DFT results

Compound; Theory; Remark; Thermodynamic threshold (T = 0 K) [eV]
gas-phase DEA channel Cr(CO)3 + e⁻ → Cr(CO)2⁻ + CO; PBE0-D3(BJ)//ωB97X-D3(BJ); "not checked against measurements; a ground state's spin is unsure"; 0.51
gas-phase ion-pair formation e⁻ + TeMe(SH) → TeMe⁺ + SH⁻ + e⁻; r2SCAN-D4//ωB97X-D3(BJ); not checked against measurements; 8.28
the gas-phase dissociative ionization e⁻ + AlHMe → AlMe⁺ + H + 2 e⁻; r2SCAN-D4//ωB97X-D3(BJ); not checked against measurements; 9.76
the gas-phase ion-pair formation e⁻ + HfCl3(OAc) → HfCl2(OAc)⁺ + Cl⁻ + e⁻; ωB97M-V//ωB97X-D3(BJ); not checked against measurements; 7.94